DFT results

1. As2 S3 Sc2 Se1 Te2, 2D sheet, on the lattice of Sc2Sb2SeS3Te2: GGA-PBEsol (remark: doubtful) electron affinity 4.9 eV
2. Cr1 Ga1 I2 S2, 2D sheet: RPBE (remark: doubtful) electron affinity 5.2 eV